Calculated properties

symmetric tilt Σ3 (112)[11̄0] grain boundary in CsCl-type IrAl, pulled along its normal at 0 K with the lateral lattice held, 40-site bicrystal 4.2 Å across at its narrowest with boundaries 12 Å apart, 450 eV cutoff, strain counted from the clean bicrystal's length
functional: r²SCAN
d(Ir–Ir) of the most-stretched pair at the stress maximum: 3.19 angstrom
largest empty-sphere radius at the maximum stress, measured to nuclear centers: 2.0 angstrom
max. lateral slip, neighbouring atoms, at peak stress: 0.1 angstrom